Computed values

Formula; Symmetry; System; Functional; Remark; Result
SF6 adsorbed on bare GaN(10-10); -; coverage 1.01 per nm², intact; ωB97M-V//r²SCAN+rVV10; "not checked against measurements; at best metastable, as a reacted form is lower in r2SCAN+rVV10"; adsorption energy E_ads (negative = exothermic) -0.35 eV
germanium (Ge); Fd-3m; H interstitial at the perfect screw dislocation, Burgers vector 1/2⟨110⟩, line along ⟨110⟩, core structure: glide set, reconstructed with a double period, one defect per 16.1 Å of line; HSE06 on r²SCAN geometries; "the same calculation in r2SCAN missed its lab check in Si; an electronic state is unsure"; "segregation energy to the dislocation with EF at VBM + 0.17 eV, sign chosen so that positive means attraction 0.75 eV; segregation energy to the dislocation with EF at VBM + 0.42 eV, sign chosen so that positive means attraction 0.93 eV"
scandium- and antimony-doped TiO2 anatase (1 Sc and 1 Sb in place of titanium in 8 formula units); -; lowest-energy configuration found, zero stress, space group Cm, ideal anatase axes with a ≤ b; r²SCAN+rVV10; "this method missed its lab check; the cell is polar, so this may be a frozen ferroelectric's response"; "polar soft-mode frequency ωSM along a 44 cm⁻¹; polar soft-mode frequency ωSM along b 56 cm⁻¹; c-axis soft-mode frequency 324 cm⁻¹; soft-mode share of the a-axis lattice permittivity 0.62; soft-mode fraction of the ionic dielectric tensor component ε_ion,bb 0.27; soft-mode fraction of the ionic dielectric constant along c 0.18"
Al6Re; Cmcm; O_i center; LAK + defect scattering theory; "not checked against measurements; only the initial slope, as a whole at.% may add far less"; isotropic average of the dilute-limit defect resistivity per at.% 18.2 μΩ cm per at.%
molybdenum phosphide (MoP); P-6m2; freestanding (10-10) thin film (t = 3.08 nm), 22 atomic planes, asymmetric terminations, upper face ending in P, 300 K, conduction in the [0001] direction, site-projected within atomic spheres; r²SCAN; -; "proportion of the total ballistic conductance G_bal in atomic plane 7 from the top (a plane of phosphorus) 0.7 %; proportion of the total ballistic conductance G_bal in atomic plane 8 from the top (a plane of molybdenum) 7.9 %; proportion of the total ballistic conductance G_bal in atomic plane 9 from the top (a plane of phosphorus) 0.7 %; proportion of the total ballistic conductance G_bal in atomic plane 10 from the top (a plane of molybdenum) 7.5 %; proportion of the total ballistic conductance G_bal in atomic plane 11 from the top (a plane of phosphorus) 0.7 %; proportion of the total ballistic conductance G_bal in atomic plane 12 from the top (a plane of molybdenum) 7.7 %"
the Σ5 (001) twist grain boundary in rock-salt TiC; -; -; PBEsol; not checked against measurements; work of separation (W_sep) 2.13 J m⁻²
1T-TiS2 monolayer, free-standing, with one top-side S point vacancy and one Co atom; -; -; HSE06+rVV10 on r²SCAN+rVV10 geometries; not checked against measurements; "energy barrier for penetration through the sheet from above, measured from the landing site 0.52 eV; Eb(bottom→top) through the sheet, referenced to the landing site 1.02 eV; activation energy for penetration of the sheet from its lowest-energy site 0.44 eV"
c-boron nitride; -; W_i center; DD-RSH-CAM; "a lower state may be missing; not converged with the cell's size; this method missed its lab check on levels"; "ZPL (e⁻ capture at q = +1) 3.66 eV; relaxation energy for electron capture in charge state +1 0.52 eV; ⟨ħω⟩ (e⁻ capture, initial q = +1) 137 meV; lower limit of the Huang-Rhys parameter for electron capture at q = +1 3.8; classical nonradiative multiphonon (NMP) barrier for electron capture in charge state +1 4.78 eV; luminescence peak if a centre of charge +1 captures an electron radiatively 3.14 eV"
single Ir atom on free-standing ML 1H-WSe2 with an in-plane Se divacancy, both vacancies in the top face at adjacent sites; -; at the top of the penetration barrier; r²SCAN+rVV10; -; E_def(sheet) 3.29 eV
gaseous SnH(NMe2)2⁻; -; singlet, anion of: bis(dimethylamido)hydridotin; ωB97X-D3(BJ); -; "Hirshfeld charge on Sn 0.04 e; q_Hirshfeld(terminal H on central Sn) -0.19 e; minimum q_Hirshfeld among the NMe₂ ligands -0.43 e; highest charge on one dimethylamino ligand from Hirshfeld population analysis -0.42 e"
antiparallel bilayer of CdI2-type ZnCl2 on H-MoTe2 in AbA BaC stacking; -; stacking notation starts at the bottom, capitals mark anions, common in-plane lattice imposed on the layers; LDA; not checked against measurements; "interlayer distance between facing atomic planes 3.273 Å; out-of-plane potential difference (top minus bottom, in vacuum) 144.3 mV; interlayer shear mode frequency in the rigid-layer approximation 16.3 cm⁻¹; ω_LBM (rigid layers) 30.3 cm⁻¹"
the gas-phase reaction Si3H8 → SiH3SiH + SiH4; -; -; a collision-limit estimate on r²SCAN-D4//PBE0-D3(BJ) with Lindemann falloff; "not checked against measurements; the program warned about an electronic state"; upper bound on the rate constant as log10(k/s⁻¹), 300 °C, 100 Pa N2 -4.8
N-for-O substitution in amorphous Ga-Zn oxide with 1 Ga to every 2 Zn; -; O site, original bond lengths 1.92 Å (Ga) and 1.96, 1.99, 2.09 Å (Zn); DD-PBE0; "a learned potential made the glass; not checked against measurements, and a related check on crystals missed; a single hole may be bound too weakly; one site in one model"; "E_CBM - E(1+/0) 1.69 eV; E_CBM - E(0/1-) 2.14 eV; E(1+/0) - E_VBM 2.09 eV; E(0/1-) - E_VBM 1.64 eV"
a free-standing (011) film of 8 cation layers cut from polar orthorhombic (Pca21) HfO2; -; polar axis c, 1×2 cell, with 1 × (F⁻ added on the positive face and O replaced by F on the negative face) per 74 Å² cell; r²SCAN+rVV10; not checked against measurements; "film-center polar displacement along the bulk polar direction divided by the bulk polar displacement 60 %; in-plane cation–anion polar displacement magnitude δ∥ at the film center 0.108 Å; polar displacement Δz (cation minus anion) in the central layers of the slab, toward the positive surface 0.138 Å"
reaction C2H6* → 2 CH3* on Si-terminated C49-TiSi2(021) (axes a < c < b); -; -; harmonic transition-state theory on rev-vdW-DF2; this method missed its lab check on barriers; "log10 k_fwd (s⁻¹) at 200 °C -10.5; log10 k_fwd (s⁻¹) at 300 °C -6.6; log10 k_fwd (s⁻¹) at 400 °C -3.8; log10 kb (s⁻¹ per site, unit coverages) at 300 °C -13.8; log10 of the reactive sticking coefficient at 300 °C -18.7"
LiF surface with (100) orientation; -; reaction Li(PMe3)* + F* → Li vacancy + LiF(PMe3)(g) at a top Li atom (originally bonded to 5 F), lateral cell area of 1.18 nm²; rev-vdW-DF2//r²SCAN+rVV10; not checked against measurements; energy to desorb the etch product 3.47 eV
Σ33 (714)[11-2] symmetric tilt grain boundary in rock-salt TiN; -; -; PBEsol + Landauer transport; the same calculation in r2SCAN missed its lab check on pure metals' clean boundaries; "specific resistance 1.12 fΩ m²; mean reflection coefficient for electrons 58.3 %; conductance per area from the Landauer formula 0.5180 ×10¹⁵ S/m²"
SrPt2As2; P4/nmm; r2SCAN lattice parameters and atomic positions; r²SCAN + spin-orbit coupling; -; Fermi velocity averaged over the Fermi surface 5.00 ×10⁵ m/s
amorphous InGaZnO_x (In/Ga/Zn molar ratio 2/2/1); -; O atom (bonded to 3 In and 1 Zn at 1.97 to 2.30 Å), quenched structure 7, no defects; r²SCAN with semicore states; "such values missed their lab check; a learned potential made the glass"; C_Q(¹⁷O) -2.70 MHz
Si(001)-2x1:Cl; -; "reaction SiH4(g) + Cl* → SiH3* + HCl(g) (exchange with a surface group; the two bonds swap partners) at a surface Ge atom next to Ge, 2.36 nm² slab cell"; RPBE//r²SCAN+rVV10; "not checked against measurements; includes a rearrangement after desorption; other bonds change too"; overall kinetic barrier for reaction and desorption (largest cumulative climb between any state and a later one) 2.33 eV
clean Ru(0001); -; "reaction Et2S → C4H9S* + H* (by C-H scission; Et2S = diethyl sulfide), lateral cell area: 1.01 nm²"; rev-vdW-DF2//r²SCAN+rVV10; r2SCAN+rVV10 missed its lab check on barriers; "ΔE‡ (from the adsorbed state) 0.52 eV; transition-state energy relative to the separated reactants -1.60 eV"
free-standing Hf0.5Zr0.5O2 slab (parent phase: polar orthorhombic Pca21, orientation: (111), cation layers: 5); -; (1×2) slab polarized along c, alternating planes of hafnium and zirconium, 1 O²⁻ per 91 Å² cell taken from the negative face and placed on the positive face; r²SCAN+rVV10; "not checked against measurements; the k-mesh can miss a band edge"; "electron affinity of the P+ face measured from the bulk EC 2.78 eV; electron affinity E_vac − EC (bulk EC, surface with negative bound polarization charge) 2.52 eV"
gas-phase reaction CH3C(O)OH + Si(CH3)(OSiH3)3 → CH4 + Si(OSiH3)3(OC(O)(CH3)); -; "second reactant: a molecular model of a methyl; surface modeled: a low-k organosilicate"; r²SCAN-D4//ωB97X-D3(BJ); not checked against measurements; activation enthalpy at 298 K relative to the separated reactants on the singlet surface 122.5 kJ mol⁻¹
arsenic dangling bond backed by two gallium atoms in the vicinity of the interface of Al2O3 with arsenic-terminated GaAs(001); -; 0.7 Å into the GaAs from interface 1, the upper As-terminated (001) face of GaAs against Al2O3, total charge +1, reaction: As-H + H in a bond of the channel → bare As + H2; HSE06; "one path at one site in one model; the bonds that change differ from those named; an end point may not be fully relaxed; more than one step, with one saddle converged; not checked against measurements"; ETS relative to isolated DB⁰ + H2(g) + h⁺ at the GaAs VBM 0.58 eV